First-principles data

When MgMnSe2 (space group P-4m2) is calculated with r²SCAN+rVV10, the Pugh's ductility index (B/G) is 3.33, the longitudinal elastic wave velocity (v_l) is 4.35 km/s, the v_t is 2.01 km/s, the average sound velocity is 2.27 km/s, the Debye characteristic temperature is 230 K and the κ_min is 0.54 W m-1 K-1. We ran r²SCAN on SrB2C2 (space group #140) and found that its Pugh's ductility index (B/G) is 1.37, its longitudinal elastic wave velocity (v_l) is 8.44 km/s, its v_t is 5.13 km/s, its average sound velocity is 5.67 km/s, its Debye characteristic temperature is 740 K and its κ_min is 2.0 W m-1 K-1. We ran r²SCAN on TiVIr6 (space group P4/mmm) (remark: metallic, and in good metals electrons carry most of the heat) and found that its Pugh's ductility index (B/G) is 1.57, its longitudinal elastic wave velocity (v_l) is 5.79 km/s, its v_t is 3.40 km/s, its average sound velocity is 3.77 km/s, its Debye characteristic temperature is 465 K and its κ_min is 1.2 W m-1 K-1. We ran r²SCAN on the La-Ru-Ir-Ga compound La2RuIr3Ga4 (space group #115) (remark: metallic, and in good metals electrons carry most of the heat) and found that its Pugh's ductility index (B/G) is 4.15, its longitudinal elastic wave velocity (v_l) is 4.10 km/s, its v_t is 1.75 km/s, its average sound velocity is 1.98 km/s, its Debye characteristic temperature is 221 K and its κ_min is 0.59 W m-1 K-1. When HfPt5Sb (hafnium platinum antimonide) (space group #123) is calculated with r²SCAN (remark: metallic, and in good metals electrons carry most of the heat), the Pugh's ductility index (B/G) is 3.49, the longitudinal elastic wave velocity (v_l) is 3.96 km/s, the v_t is 1.80 km/s, the average sound velocity is 2.03 km/s, the Debye characteristic temperature is 233 K and the κ_min is 0.62 W m-1 K-1. We ran r²SCAN on Zr3FeCo8 (space group R3m) (remark: metallic, and in good metals electrons carry most of the heat) and found that its Pugh's ductility index (B/G) is 2.51, its longitudinal elastic wave velocity (v_l) is 5.65 km/s, its v_t is 2.88 km/s, its average sound velocity is 3.23 km/s, its Debye characteristic temperature is 405 K and its κ_min is 1.1 W m-1 K-1. We ran r²SCAN+U on MgNiO2 (magnesium nickel oxide) (space group #123) and found that its Pugh's ductility index (B/G) is 1.53, its longitudinal elastic wave velocity (v_l) is 8.26 km/s, its v_t is 4.88 km/s, its average sound velocity is 5.41 km/s, its Debye characteristic temperature is 769 K and its κ_min is 2.3 W m-1 K-1. When Zr2Zn3Al3 (space group Pmmm) is calculated with r²SCAN (remark: metallic, and in good metals electrons carry most of the heat), the Pugh's ductility index (B/G) is 1.33, the longitudinal elastic wave velocity (v_l) is 6.21 km/s, the v_t is 3.80 km/s, the average sound velocity is 4.20 km/s, the Debye characteristic temperature is 490 K and the κ_min is 1.2 W m-1 K-1.